Calculated properties

compound	space group	functional	bulk modulus [GPa]
CuGeRh2	Fm-3m	vdW-DF3-opt2	218
Y2CrRu2	Immm	DFT (PBEsol)	134